Relaxed structures from a DFT study of these cases:
- an O vacancy with added N near the interface of HfO2 on GaN(0001)
- an O vacancy near the interface of HfO2 on GaN(0001)

They can include metastable forms and reference structures, such as a clean host or a free molecule. Learned potentials proposed many of the starting structures, and made any amorphous part.

A periodic cell (Ga75H4Hf36N76O72, charge +1), relaxed in r2SCAN:
263
Lattice="11.4785 0 0 -0.4415 11.47 0 0.3635 -0.1144 23.3649" pbc="T T T"
N 6.707 0.462 0.072
N 5.756 3.47 0.107
N 2.567 4.067 0.109
N 10.245 7.908 0.083
N 0.994 10.294 0.081
N 8.959 2.653 0.18
N 10.966 4.766 0.241
N 4.833 6.457 0.186
N 1.802 7.075 0.228
N 6.971 8.679 0.209
N 4.12 9.398 0.177
N 7.99 5.684 0.303
N 9.321 10.984 0.271
N 3.652 1.056 0.369
N 0.546 1.738 0.381
Ga 0.518 8.477 0.726
Ga 8.801 9.121 0.653
Ga 8.469 0.889 0.8
Ga 5.39 1.7 0.847
Ga 7.53 3.845 0.816
Ga 4.363 4.649 0.76
Ga 9.809 6.165 0.84
Ga 5.809 10.116 0.823
Ga 2.788 10.665 0.769
Ga 2.266 2.299 0.937
Ga 1.233 5.298 0.866
Ga 3.53 7.692 0.939
Ga -0.351 11.448 0.907
Ga 10.7 3.001 0.953
Ga 6.608 6.912 0.957
N 4.408 4.644 2.75
N 0.477 8.465 2.714
N 8.851 9.207 2.684
N 11.517 0.011 2.835
N 8.437 0.821 2.755
N 5.354 1.608 2.788
N 7.54 3.88 2.779
N 1.326 5.38 2.809
N 9.744 6.172 2.797
N 5.784 10.04 2.78
N 2.698 10.738 2.754
N 2.251 2.334 2.864
N 10.637 3.08 2.886
N 6.632 6.923 2.86
N 3.541 7.7 2.852
Ga 6.675 0.332 3.419
Ga 3.594 1.043 3.411
Ga 8.847 2.593 3.436
Ga 5.76 3.399 3.404
Ga 2.669 4.134 3.442
Ga 7.985 5.658 3.439
Ga 4.857 6.408 3.44
Ga 1.759 7.18 3.416
Ga 10.18 7.974 3.377
Ga 7.104 8.74 3.392
Ga 4.026 9.493 3.417
Ga 0.947 10.212 3.416
Ga 9.283 10.97 3.389
Ga 0.481 1.797 3.466
Ga 11.046 4.889 3.454
N 10.17 7.964 5.345
N 9.287 10.998 5.349
N 6.656 0.309 5.362
N 3.56 1.06 5.361
N 0.455 1.821 5.402
N 8.847 2.592 5.387
N 5.759 3.378 5.355
N 2.658 4.131 5.388
N 11.045 4.891 5.399
N 7.968 5.666 5.385
N 4.865 6.428 5.379
N 1.765 7.184 5.372
N 7.09 8.729 5.353
N 4.004 9.481 5.365
N 0.907 10.235 5.371
Ga 11.487 0.031 6.004
Ga 8.416 0.798 6.007
Ga 5.331 1.581 5.973
Ga 2.227 2.332 5.988
Ga 10.612 3.107 6.023
Ga 7.527 3.879 5.997
Ga 4.432 4.646 5.99
Ga 1.329 5.406 6.023
Ga 9.735 6.188 6.008
Ga 6.634 6.953 5.994
Ga 3.534 7.703 5.995
Ga 0.444 8.455 6.013
Ga 8.847 9.225 6.016
Ga 5.766 9.994 5.999
Ga 2.676 10.743 5.998
N 5.325 1.57 7.913
N 2.205 2.332 7.931
N 7.53 3.88 7.947
N 4.427 4.647 7.924
N 6.62 6.963 7.949
N 3.521 7.702 7.95
N 5.747 9.992 7.947
N 2.661 10.74 7.942
N 11.474 0.05 7.957
N 8.409 0.788 7.956
N 10.607 3.109 7.981
N 1.317 5.399 7.98
N 9.731 6.186 7.957
N 0.432 8.455 7.967
N 8.842 9.233 7.974
Ga 3.553 1.067 8.522
Ga 5.744 3.358 8.52
Ga 2.668 4.114 8.531
Ga 7.958 5.694 8.549
Ga 6.636 0.294 8.588
Ga 0.447 1.822 8.601
Ga 8.837 2.569 8.564
Ga 11.018 4.901 8.623
Ga 4.85 6.434 8.566
Ga 1.764 7.19 8.594
Ga 10.144 7.959 8.643
Ga 7.075 8.746 8.623
Ga 3.994 9.475 8.594
Ga 0.882 10.248 8.564
Ga 9.288 11.002 8.653
N 3.554 1.073 10.441
N 5.741 3.362 10.447
N 6.63 0.297 10.536
N 8.802 2.551 10.514
N 2.689 4.093 10.466
N 7.944 5.711 10.485
N 4.824 6.434 10.52
N 0.875 10.25 10.497
N 0.452 1.825 10.575
N 11.001 4.901 10.611
N 1.741 7.166 10.568
N 10.133 7.961 10.6
N 7.061 8.772 10.573
N 3.983 9.473 10.557
N 9.298 11.016 10.622
Ga 7.504 3.906 10.95
Ga 5.308 1.59 11.111
Ga 2.252 2.318 11.078
Ga 4.446 4.628 11.08
Ga 1.35 5.326 11.062
Ga 6.611 6.977 11.088
Ga 0.42 8.495 11.123
Ga 2.648 10.774 11.054
Ga 8.372 0.764 11.212
Ga 10.555 3.104 11.187
Ga 3.505 7.702 11.184
Ga 11.512 0.024 11.258
Ga 9.656 6.199 11.29
Ga 8.82 9.233 11.346
Ga 5.726 10.033 11.255
O 7.51 4.018 12.787
O 5.19 1.521 12.905
O 1.74 5.178 12.891
O 6.358 6.969 12.92
H 8.798 9.315 12.897
O 2.521 10.998 12.852
O 2.29 2.399 12.98
N 10.289 2.658 12.992
O 4.568 4.482 12.961
O 0.638 8.579 12.987
O 0.303 -0.01 13.127
O 9.416 6.285 13.107
O 3.372 7.772 13.082
O 5.641 10.048 13.138
O 8.149 0.684 13.152
Hf 1.506 6.981 13.885
Hf 8.315 2.596 13.958
Hf 0.444 1.782 14.08
Hf 2.982 3.979 14.072
Hf 6.296 5.169 14.053
Hf 5.2 8.239 14.083
Hf 3.954 0.737 14.166
Hf 1.296 10.12 14.34
Hf 7.058 11.022 14.784
O 0.024 5.92 14.934
O 4.912 6.338 14.857
O 6.988 8.91 14.921
O 6.48 3.403 15.017
O 9.413 3.882 15.049
Hf 9.475 6.023 15.017
O 1.967 0.728 15.114
O 3.197 10.328 15.129
O 1.364 3.248 15.28
O 2.542 5.699 15.284
O 3.957 2.513 15.411
O 1.49 8.193 15.443
O 5.634 0.384 15.467
O 7.48 5.956 15.541
O 10.579 1.606 15.56
O 7.946 1.491 15.731
O -0.069 10.076 15.792
O 8.723 10.572 15.916
O 4.507 8.432 16.099
O 9.704 7.769 16.185
Hf 0.893 4.889 16.468
Hf 5.99 2.188 16.601
Hf 3.859 6.626 16.563
Hf 7.969 8.747 16.655
Hf 10.827 0.007 16.79
Hf 4.311 10.39 16.839
Hf 9.376 2.874 16.916
Hf 2.576 2.098 17.023
O 6.391 10.162 17.01
O 5.138 5.198 17.111
Hf 0.137 8.439 17.116
O 9.303 5.08 17.16
O 2.579 4.272 17.359
O 0.907 1.163 17.617
O 7.464 3.245 17.553
O 11.278 3.648 17.621
O 3.54 0.398 17.695
Hf 7.188 5.316 17.651
O 0.354 6.392 17.686
O 7.113 7.375 17.935
O 1.886 8.874 17.918
O 4.478 2.682 18.089
O 6.059 0.722 18.247
O 9.88 1.286 18.165
O 10.715 10.001 18.222
O 3.464 6.606 18.597
O 8.263 9.515 18.682
O 4.548 9.607 18.718
Hf 3.998 4.588 18.839
Hf 10.325 5.454 18.915
Hf 6.448 10.471 19.109
Hf 11.582 2.18 19.245
O 2.172 2.722 19.334
O 5.981 4.769 19.323
O 8.348 5.628 19.339
O 10.171 7.493 19.293
Hf 2.961 8.606 19.501
Hf 4.396 1.02 19.598
O 10.096 3.551 19.73
Hf 7.997 7.577 19.837
Hf 9.728 10.387 19.954
O 2.596 10.447 20.305
O 8.413 0.089 20.411
O 11.509 0.481 20.356
O 6.478 8.879 20.452
O 5.773 -0.062 20.676
O 5.579 2.403 20.699
O 1.527 5.024 20.777
O 1.473 7.648 20.767
O 4.023 4.614 20.979
O 4.072 7.64 21.03
O 11.363 9.675 21.035
O 9.101 8.772 21.14
Hf 6.236 4.35 21.225
O 10.249 5.738 21.187
O 2.959 1.324 21.268
O 7.967 3.275 21.328
O 6.891 6.442 21.33
Hf 10.921 7.707 21.269
Hf 7.133 1.234 21.447
O 0.27 2.79 21.387
Hf 2.218 3.256 21.425
Hf 1.207 11.13 21.443
Hf 2.72 6.316 21.65
Hf 10.029 3.817 21.747
Hf 5.76 8.014 22.066
H 9.731 10.936 22.622
H 3.95 1.023 22.713
H 8.25 5.788 22.673

A periodic cell (Ga75H4Hf36N76O72, charge -1), relaxed in r2SCAN:
263
Lattice="11.4785 0 0 -0.4415 11.47 0 0.3635 -0.1144 23.3649" pbc="T T T"
N 6.712 0.435 0.079
N 5.776 3.416 0.101
N 2.561 4.027 0.091
N 10.238 7.878 0.071
N 0.984 10.263 0.087
N 0.574 1.658 0.219
N 8.983 2.622 0.151
N 10.995 4.735 0.186
N 4.841 6.443 0.209
N 1.812 7.042 0.217
N 6.972 8.659 0.22
N 4.126 9.373 0.205
N 8 5.655 0.29
N 9.33 10.952 0.284
N 3.669 1.012 0.394
Ga 4.379 4.61 0.71
Ga 0.521 8.445 0.704
Ga 8.804 9.096 0.664
Ga 8.479 0.866 0.784
Ga 7.545 3.806 0.79
Ga 9.83 6.119 0.818
Ga 5.817 10.102 0.838
Ga 2.781 10.632 0.77
Ga 5.399 1.666 0.865
Ga 2.245 2.239 0.912
Ga 10.75 2.943 0.885
Ga 1.246 5.267 0.855
Ga -0.338 11.439 0.936
Ga 6.616 6.882 0.956
Ga 3.53 7.657 0.951
N 8.454 0.79 2.749
N 4.428 4.61 2.729
N 0.489 8.428 2.706
N 8.865 9.172 2.693
N 5.372 1.576 2.804
N 2.263 2.3 2.845
N 10.666 3.04 2.837
N 7.563 3.848 2.765
N 1.344 5.347 2.8
N 9.764 6.133 2.78
N 5.801 10.011 2.796
N 2.707 10.704 2.76
N 6.651 6.89 2.861
N 3.553 7.668 2.865
N -0.39 11.448 2.851
Ga 6.698 0.307 3.427
Ga 3.603 1.016 3.405
Ga 8.882 2.565 3.415
Ga 5.782 3.373 3.395
Ga 2.692 4.096 3.423
Ga 11.064 4.84 3.435
Ga 8.007 5.622 3.431
Ga 4.873 6.369 3.433
Ga 1.769 7.144 3.413
Ga 10.197 7.933 3.371
Ga 7.118 8.705 3.398
Ga 4.038 9.465 3.421
Ga 0.956 10.177 3.416
Ga 9.298 10.941 3.392
Ga 0.495 1.772 3.463
N 10.19 7.929 5.345
N 6.683 0.283 5.372
N 3.588 1.029 5.358
N 0.479 1.793 5.401
N 8.871 2.566 5.376
N 5.785 3.353 5.352
N 2.687 4.106 5.375
N 11.065 4.86 5.39
N 7.991 5.635 5.381
N 4.891 6.396 5.38
N 1.786 7.152 5.371
N 7.112 8.694 5.362
N 4.027 9.451 5.371
N 0.932 10.197 5.37
N 9.304 10.966 5.352
Ga 11.511 -0.001 5.992
Ga 8.445 0.778 6.014
Ga 5.355 1.559 5.974
Ga 2.256 2.307 5.977
Ga 10.633 3.076 6.027
Ga 7.553 3.849 6.002
Ga 4.457 4.614 5.995
Ga 1.353 5.37 6.013
Ga 9.753 6.152 6.013
Ga 6.66 6.916 6.005
Ga 3.558 7.67 5.992
Ga 0.465 8.423 6.013
Ga 8.871 9.195 6.019
Ga 5.791 9.966 6
Ga 2.697 10.717 5.995
N 11.506 0.013 7.939
N 5.359 1.557 7.918
N 2.25 2.313 7.915
N 4.461 4.621 7.934
N 3.548 7.673 7.949
N 5.779 9.969 7.948
N 2.689 10.719 7.94
N 8.444 0.774 7.964
N 10.632 3.082 7.988
N 7.555 3.858 7.952
N 1.348 5.372 7.972
N 9.742 6.156 7.969
N 6.65 6.93 7.966
N 0.456 8.424 7.966
N 8.87 9.206 7.977
Ga 3.588 1.048 8.522
Ga 2.7 4.09 8.537
Ga 6.669 0.277 8.583
Ga 0.494 1.786 8.574
Ga 8.855 2.559 8.599
Ga 5.784 3.341 8.553
Ga 11.049 4.88 8.62
Ga 7.975 5.652 8.598
Ga 4.877 6.408 8.581
Ga 1.788 7.163 8.595
Ga 7.103 8.719 8.628
Ga 4.021 9.451 8.584
Ga 0.91 10.218 8.563
Ga 9.325 10.979 8.647
Ga 10.169 7.929 8.651
N 3.602 1.056 10.442
N 6.669 0.286 10.525
N 0.524 1.78 10.516
N 5.779 3.353 10.487
N 2.726 4.078 10.475
N 4.846 6.417 10.536
N 4.013 9.454 10.537
N 0.911 10.22 10.496
N 8.827 2.554 10.554
N 11.038 4.893 10.594
N 7.947 5.67 10.551
N 1.765 7.151 10.566
N 10.159 7.934 10.608
N 7.091 8.754 10.576
N 9.342 10.994 10.611
Ga 2.683 10.756 11.046
Ga 5.35 1.572 11.126
Ga 2.295 2.298 11.082
Ga 10.643 3.059 11.127
Ga 7.518 3.875 11.11
Ga 4.477 4.614 11.119
Ga 1.38 5.31 11.07
Ga 6.625 6.974 11.132
Ga 0.446 8.475 11.141
Ga 8.415 0.745 11.192
Ga 3.524 7.694 11.182
Ga 5.751 10.025 11.237
Ga 11.556 0.012 11.255
Ga 9.685 6.168 11.306
Ga 8.853 9.218 11.349
O 2.573 10.989 12.841
O 5.255 1.535 12.92
N 10.613 2.76 12.932
O 1.814 5.199 12.893
H 8.828 9.295 12.896
O 2.391 2.395 12.987
O 7.503 3.892 12.994
O 4.638 4.496 13.006
O 6.304 7.048 12.952
O 0.636 8.566 13.018
O 0.382 -0.051 13.115
O 8.27 0.677 13.117
O 9.365 6.282 13.11
O 3.346 7.828 13.064
O 5.603 10.128 13.095
Hf 8.838 2.59 13.838
Hf 1.506 6.971 13.902
Hf 0.508 1.777 14.035
Hf 3.032 3.997 14.113
Hf 5.127 8.334 14.106
Hf 3.992 0.751 14.154
Hf 6.284 5.291 14.156
Hf 1.355 10.131 14.344
Hf 7.037 11.143 14.713
O 11.471 5.988 14.907
O 4.811 6.43 14.884
O 6.906 9.069 14.877
Hf 9.433 6.096 15.04
O 2.036 0.7 15.104
O 9.339 4.016 15.132
O 3.289 10.32 15.093
O 1.39 3.227 15.289
O 2.497 5.654 15.324
O 10.452 1.607 15.377
O 3.991 2.536 15.409
O 5.652 0.442 15.491
O 7.453 6.382 15.509
O 1.622 8.164 15.496
O 7.867 1.715 15.625
O 6.288 4.034 15.715
O -0.059 10.073 15.764
O 8.633 10.631 15.891
O 9.674 7.866 16.191
O 4.556 8.517 16.153
Hf 0.809 4.873 16.437
Hf 3.639 6.848 16.585
Hf 7.835 8.702 16.605
Hf 10.751 0.03 16.697
Hf 5.966 2.245 16.677
Hf 9.22 2.926 16.926
Hf 4.336 10.472 16.876
Hf 2.554 2.119 17.012
Hf 0.059 8.469 17.123
O 6.371 10.164 17.097
O 9.115 5.167 17.16
O 4.867 5.488 17.232
O 0.819 1.227 17.484
O 2.398 4.234 17.467
Hf 6.973 5.298 17.542
O 11.134 3.683 17.572
O 0.252 6.399 17.629
O 3.494 0.426 17.679
O 7.435 3.186 17.788
O 7.039 7.355 17.94
O 1.776 8.938 17.974
O 9.833 1.287 18.086
O 4.436 2.784 18.09
O 5.958 0.721 18.231
O 10.637 10.055 18.176
O 3.255 6.756 18.642
O 8.203 9.491 18.682
O 4.457 9.647 18.755
Hf 3.803 4.75 18.89
Hf 10.19 5.451 18.873
Hf 11.532 2.181 19.17
O 5.852 4.832 19.249
Hf 6.39 10.48 19.157
O 2.205 2.439 19.308
O 10.087 7.496 19.268
O 8.223 5.594 19.367
Hf 4.303 1.127 19.577
Hf 2.855 8.706 19.555
O 10.027 3.535 19.684
Hf 7.928 7.568 19.801
Hf 9.659 10.395 19.924
O 11.401 0.535 20.348
O 8.349 0.1 20.39
O 1.872 4.942 20.379
O 2.463 10.533 20.352
O 6.415 8.882 20.465
O 5.581 2.448 20.639
O 5.702 -0.007 20.685
O 1.389 7.595 20.803
O 11.312 9.719 21.037
Hf 6.273 4.391 21.09
O 4.139 4.674 21.078
O 10.295 5.722 21.134
O 4.007 7.696 21.076
O 9.047 8.785 21.124
O 0.301 2.91 21.255
O 7.975 3.256 21.315
O 6.859 6.464 21.346
Hf 10.853 7.732 21.251
Hf 7.079 1.261 21.45
O 3.004 1.358 21.356
Hf 2.24 3.225 21.416
Hf 1.094 11.239 21.513
Hf 2.726 6.316 21.611
Hf 10.02 3.806 21.705
Hf 5.74 8.017 22.096
H 9.753 10.886 22.634
H 3.972 0.981 22.737
H 8.246 5.765 22.663

A periodic cell (Ga75H4Hf36N76O72, net moment 1 μB), relaxed in r2SCAN:
263
Lattice="11.4785 0 0 -0.4415 11.47 0 0.3635 -0.1144 23.3649" pbc="T T T"
N 6.706 0.435 0.088
N 8.976 2.62 0.136
N 5.775 3.405 0.089
N 2.561 4.023 0.079
N 10.242 7.872 0.073
N 0.988 10.262 0.093
N 0.57 1.651 0.213
N 10.987 4.734 0.167
N 4.843 6.438 0.191
N 1.811 7.039 0.201
N 6.974 8.657 0.21
N 4.126 9.37 0.201
N 7.997 5.654 0.281
N 9.328 10.95 0.293
N 3.667 1.01 0.399
Ga 4.377 4.604 0.706
Ga 0.526 8.445 0.708
Ga 8.804 9.094 0.67
Ga 8.476 0.865 0.788
Ga 7.541 3.805 0.786
Ga 1.244 5.266 0.841
Ga 9.826 6.114 0.821
Ga 5.816 10.099 0.837
Ga 2.783 10.63 0.776
Ga 5.393 1.662 0.878
Ga 2.24 2.236 0.909
Ga 10.746 2.94 0.876
Ga 3.527 7.652 0.943
Ga -0.338 11.436 0.948
Ga 6.617 6.882 0.952
N 4.425 4.61 2.722
N 0.488 8.429 2.706
N 8.864 9.173 2.693
N 8.451 0.793 2.752
N 5.367 1.578 2.812
N 2.257 2.301 2.842
N 10.661 3.041 2.829
N 7.559 3.849 2.76
N 1.34 5.347 2.789
N 9.761 6.134 2.778
N 5.799 10.012 2.794
N 2.706 10.704 2.764
N 6.648 6.891 2.856
N 3.55 7.667 2.857
N -0.392 11.45 2.858
Ga 6.695 0.308 3.428
Ga 3.596 1.018 3.407
Ga 8.879 2.569 3.414
Ga 5.779 3.375 3.396
Ga 2.687 4.097 3.417
Ga 11.062 4.841 3.432
Ga 8.003 5.623 3.428
Ga 4.869 6.37 3.428
Ga 1.767 7.143 3.409
Ga 10.195 7.933 3.37
Ga 7.115 8.706 3.396
Ga 4.035 9.464 3.419
Ga 0.955 10.177 3.419
Ga 9.295 10.944 3.395
Ga 0.491 1.776 3.464
N 10.187 7.933 5.343
N 6.678 0.289 5.373
N 3.58 1.034 5.361
N 0.472 1.799 5.404
N 8.867 2.574 5.377
N 5.782 3.359 5.353
N 2.681 4.108 5.372
N 11.061 4.865 5.39
N 7.987 5.64 5.379
N 4.886 6.4 5.376
N 1.781 7.155 5.369
N 7.109 8.699 5.357
N 4.023 9.455 5.37
N 0.927 10.201 5.373
N 9.3 10.972 5.356
Ga 11.509 0.004 5.994
Ga 8.44 0.786 6.011
Ga 5.348 1.565 5.972
Ga 2.249 2.311 5.979
Ga 10.628 3.082 6.026
Ga 7.548 3.857 6.001
Ga 4.45 4.619 5.988
Ga 1.349 5.375 6.01
Ga 9.749 6.159 6.011
Ga 6.655 6.922 5.996
Ga 3.553 7.675 5.99
Ga 0.461 8.426 6.011
Ga 8.867 9.198 6.015
Ga 5.787 9.971 5.993
Ga 2.692 10.721 5.994
N 11.504 0.021 7.947
N 5.347 1.566 7.919
N 2.238 2.316 7.924
N 4.451 4.627 7.927
N 3.542 7.681 7.95
N 5.775 9.978 7.941
N 2.68 10.725 7.94
N 8.438 0.789 7.966
N 10.625 3.092 7.995
N 7.548 3.872 7.958
N 1.344 5.377 7.974
N 9.737 6.169 7.973
N 6.646 6.941 7.957
N 0.45 8.43 7.967
N 8.866 9.212 7.975
Ga 3.578 1.049 8.525
Ga 5.772 3.352 8.544
Ga 2.695 4.094 8.534
Ga 6.661 0.286 8.57
Ga 0.482 1.794 8.577
Ga 8.847 2.574 8.594
Ga 11.044 4.894 8.61
Ga 7.967 5.672 8.595
Ga 4.875 6.413 8.566
Ga 1.78 7.17 8.592
Ga 7.097 8.728 8.62
Ga 4.018 9.463 8.575
Ga 0.907 10.219 8.566
Ga 9.317 10.985 8.635
Ga 10.167 7.942 8.656
N 6.661 0.306 10.515
N 3.587 1.053 10.452
N 0.499 1.794 10.542
N 5.767 3.367 10.483
N 2.721 4.075 10.477
N 4.849 6.419 10.517
N 4.015 9.472 10.528
N 0.905 10.218 10.505
N 8.821 2.584 10.571
N 11.033 4.913 10.598
N 7.939 5.703 10.554
N 1.757 7.155 10.569
N 10.158 7.954 10.623
N 7.085 8.772 10.569
N 9.33 11.005 10.599
Ga 5.34 1.585 11.107
Ga 2.285 2.298 11.087
Ga 10.635 3.1 11.095
Ga 7.496 3.914 11.088
Ga 4.467 4.63 11.118
Ga 1.384 5.315 11.063
Ga 6.606 7.005 11.145
Ga 3.535 7.701 11.138
Ga 2.675 10.751 11.062
Ga 11.543 0 11.243
Ga 8.408 0.76 11.162
Ga 0.447 8.479 11.174
Ga 5.752 10.041 11.226
Ga 9.676 6.194 11.306
Ga 8.84 9.235 11.345
O 5.25 1.574 12.909
N 10.556 2.729 12.935
O 1.788 5.134 12.891
H 8.797 9.33 12.895
O 2.544 10.953 12.867
O 2.371 2.341 12.998
O 7.439 3.978 12.985
O 4.61 4.54 13.016
O 6.254 7.132 12.957
O 3.361 7.829 12.991
O 0.312 -0.055 13.108
O 8.305 0.729 13.09
O 9.399 6.258 13.119
O 0.652 8.546 13.067
O 5.623 10.206 13.087
Hf 8.642 2.648 13.854
Hf 1.565 6.927 13.876
Hf 4.03 0.723 14.129
Hf 0.557 1.665 14.095
Hf 3.038 3.948 14.114
Hf 5.001 8.459 14.149
Hf 6.219 5.419 14.157
Hf 1.441 10.01 14.439
Hf 7.079 11.129 14.675
O 4.769 6.543 14.895
O 6.855 9.089 14.874
O 9.524 3.969 15.039
O 0.026 6.07 14.958
O 3.461 10.259 15.025
O 2.049 0.596 15.119
Hf 9.462 6.092 15.05
O 1.394 3.166 15.304
O 2.523 5.574 15.321
O 10.527 1.538 15.428
O 3.981 2.493 15.404
O 1.99 8.12 15.385
O 5.711 0.468 15.478
O 7.472 6.414 15.502
O 7.902 1.739 15.568
O 6.305 4.051 15.675
O 0.028 9.914 15.889
O 8.668 10.599 15.858
O 9.657 7.844 16.246
O 4.626 8.534 16.27
Hf 0.825 4.835 16.417
Hf 3.571 6.928 16.6
Hf 7.791 8.68 16.589
Hf 10.804 -0.048 16.71
Hf 5.959 2.262 16.684
Hf 9.276 2.872 16.904
Hf 4.414 10.505 16.895
Hf 2.559 2.104 17.046
O 9.135 5.102 17.09
O 6.431 10.199 17.128
O 4.854 5.515 17.207
Hf 11.363 8.379 17.411
O 0.843 1.172 17.513
O 2.39 4.213 17.488
Hf 6.974 5.293 17.508
O 11.153 3.64 17.572
O 3.507 0.404 17.665
O 7.467 3.163 17.739
O 0.274 6.316 17.662
O 7.013 7.353 17.929
O 1.756 8.781 17.936
O 9.847 1.252 18.072
O 4.438 2.772 18.072
O 5.956 0.719 18.228
O 10.632 10.085 18.289
O 3.282 6.755 18.671
O 8.213 9.479 18.708
O 4.458 9.685 18.772
Hf 3.839 4.768 18.851
Hf 10.204 5.409 18.855
Hf 11.534 2.15 19.18
O 5.891 4.789 19.218
O 10.181 7.529 19.176
Hf 6.405 10.491 19.19
O 2.208 2.406 19.308
O 8.253 5.622 19.291
Hf 2.853 8.719 19.544
Hf 4.288 1.102 19.594
O 10.024 3.514 19.678
Hf 7.917 7.566 19.784
Hf 9.622 10.406 20.003
O 2.411 10.552 20.303
O 8.332 0.107 20.426
O 11.377 0.535 20.392
O 1.837 4.948 20.404
O 6.415 8.872 20.461
O 5.552 2.445 20.646
O 5.697 -0.004 20.703
O 1.386 7.62 20.787
O 4.136 4.701 21.044
Hf 6.25 4.392 21.089
O 10.271 5.732 21.084
O 3.996 7.732 21.068
O 9.048 8.716 21.112
O 11.277 9.723 21.104
O 0.299 2.909 21.251
O 7.963 3.272 21.301
O 6.85 6.452 21.307
Hf 10.866 7.723 21.273
O 3.002 1.352 21.367
Hf 2.238 3.23 21.41
Hf 7.056 1.287 21.479
Hf 1.084 11.248 21.535
Hf 2.723 6.327 21.587
Hf 10.016 3.806 21.702
Hf 5.733 8.011 22.098
H 9.773 10.9 22.646
H 3.971 0.978 22.742
H 8.244 5.764 22.653
